DFT results

According to r2SCAN+U, Ac2CoFeO6 [Fm-3m] has a formation energy per atom of -2.70 eV atom⁻¹. At the DFT (r2SCAN) level, monoclinic HoCO2N [Cc] shows a formation energy per atom of -2.03 eV atom⁻¹. According to r2SCAN+rVV10, monoclinic NbO2(ClO2) [P21] has a formation energy per atom of -1.54 eV atom⁻¹. At the DFT (r2SCAN) level, rhombohedral LiMgH3 [R3] shows a formation energy per atom of -0.31 eV atom⁻¹. According to DFT (r2SCAN), rhombohedral LuAlCO [R-3m] has a formation energy per atom of -1.88 eV atom⁻¹. According to DFT (r2SCAN), monoclinic BaCo2Ge2O7 [C2/c] has a formation energy per atom of -1.88 eV atom⁻¹. According to DFT (PBE), hexagonal Zr4Cu3 [P6/mmm] has a formation energy per atom of -0.08 eV atom⁻¹. According to DFT (r2SCAN), hexagonal CaGaGe [P63/mmc] has a formation energy per atom of -0.62 eV atom⁻¹. According to DFT (r2SCAN), Li2CdGe [F-43m] has a formation energy per atom of -0.33 eV atom⁻¹. At the r2SCAN+rVV10 level, tetragonal Cs2NaGaI6 [I4/m] shows a formation energy per atom of -1.19 eV atom⁻¹. At the r2SCAN+rVV10 level, KMg4As3 [P4/mmm] shows a formation energy per atom of -0.78 eV atom⁻¹. At the DFT (r2SCAN) level, tetragonal Zn2HfTiN4 [I-4] shows a formation energy per atom of -1.07 eV atom⁻¹. According to DFT (r2SCAN), Cs2Li5P2 [P-3m1] has a formation energy per atom of -0.54 eV atom⁻¹. At the DFT (PBE) level, monoclinic Na2ZnI4 [P21] shows a formation energy per atom of -0.97 eV atom⁻¹. At the r2SCAN+rVV10 level, rhombohedral LiLaS2 [R-3m] shows a formation energy per atom of -2.09 eV atom⁻¹. According to DFT (r2SCAN), hexagonal ZrTi [P-6m2] has a formation energy per atom of 0.05 eV atom⁻¹. According to DFT (r2SCAN), Lu4Ir2Sb3 [P-3m1] has a formation energy per atom of -1.00 eV atom⁻¹. At the DFT (r2SCAN) level, Sr4Al6O11Te [Cm] shows a formation energy per atom of -3.08 eV atom⁻¹. At the r2SCAN+rVV10 level, tetragonal K2PtBr4 [P4/mmm] shows a formation energy per atom of -1.27 eV atom⁻¹. When K2PtBr4 (P4/mmm) is measured, the formation enthalpy is -920.5 kJ/mol (single crystal, 298 K). At the r2SCAN+rVV10 level, orthorhombic Zr3Bi2Sb [Cmcm] shows a formation energy per atom of -0.63 eV atom⁻¹. According to DFT (r2SCAN), orthorhombic LiSbS2 [Fdd2] has a formation energy per atom of -0.76 eV atom⁻¹. At the r2SCAN+rVV10 level, hexagonal Rb6ZnTe4 [P63mc] shows a formation energy per atom of -1.13 eV atom⁻¹. According to DFT (r2SCAN), FeNiSi2 [P21] has a formation energy per atom of -0.39 eV atom⁻¹. At the DFT (r2SCAN) level, MnPd2H [I-4m2] shows a formation energy per atom of -0.31 eV atom⁻¹.